DFT results

## wurtzite Al0.75Sc0.25N with 16.7% Y on the cation sublattice, (0001) thin film, 0% epitaxial strain, one Al28Sc12Y8N48 SQS supercell, lowest unconstrained path found for ferroelectric switching of 48 f.u.
HSE06 on r2SCAN+rVV10 geometries results
theoretical E_gap (at the transition state): 3.79 eV